Calculations on the NiO(100) (Fm3̄m)/Si(100) (Fd3̄m) interface with r²SCAN+rVV10 yield a shortest interfacial contact distance of 1.73 Å and an interface dipole barrier of -1.11 eV. Calculations on the SrO(100) (Fm3̄m)/BeSe(100) (F4̄3m) interface with r²SCAN+rVV10 yield a work of separation per unit area of 1.74 J/m^2, a shortest interfacial contact distance of 1.53 Å and an interface dipole barrier of -3.20 eV.